Computed values

crystal & space group & case & method & margin from the conduction edge up to the lowest empty d level by G0W0 from HSE06 [eV] \\
\hline
monoclinic V$_{2}$O$_{3}$ & C2/c & - & spin-polarised G0W0@HSE06 & 0.00 \\
orthorhombic MgFeTi$_{4}$O$_{10}$ & Amm2 & - & spin-polarised G0W0@HSE06 & 0.00 \\
trigonal Ca$_{2}$VO$_{3}$ & P$\bar{3}$m1 & - & spin-polarised G0W0@HSE06 & 0.00 \\
tetragonal SrVO$_{3}$ & P4/mbm & - & spin-polarised G0W0@HSE06 & 0.00 \\
orthorhombic CuMnVO$_{4}$ & Cmcm & - & spin-polarised G0W0@HSE06 & 0.00 \\
trigonal K$_{2}$Fe$_{4}$O$_{7}$ & P$\bar{3}$1m & - & spin-polarised G0W0@HSE06 & 0.00 \\
rhombohedral Li$_{8}$MnO$_{6}$ & R$\bar{3}$ & - & spin-polarised G0W0@HSE06 & 0.00 \\
triclinic CuVF$_{6}$ & P$\bar{1}$ & - & spin-polarised G0W0@HSE06 & 0.00 \\
monoclinic SrMnF$_{5}$ & C2/c & - & spin-polarised G0W0@HSE06 & 0.00 \\
monoclinic TlV$_{4}$O$_{8}$ & Cm & - & spin-polarised G0W0@HSE06 & 0.00 \\
monoclinic Al$_{2}$VO$_{5}$ & C2/c & start: HSE06 & spin-polarised G0W0@HSE06 & 0.00 \\
monoclinic Mg$_{4}$VO$_{5}$ & C2/m & start: HSE06 & spin-polarised G0W0@HSE06 & 1.68 \\
orthorhombic TiV$_{2}$O$_{4}$ & Cmmm & start: HSE06 & spin-polarised G0W0@HSE06 & 0.00 \\
monoclinic TaMoO$_{5}$ & C2/c & - & spin-polarised G0W0@HSE06 & 0.00 \\
rhombohedral NiAsO$_{3}$ & R3 & start: HSE06 & spin-polarised G0W0@HSE06 & 0.53 \\
MgNi4O8 & R-3m & - & spin-polarised G0W0@HSE06 & 0.00 \\